{"formula": "MgPd5Bi", "sg": "#123", "xc": "r2SCAN", "ρλ figure of merit along the worst transport axis [×10⁻¹⁶ Ω m²]": 16.9}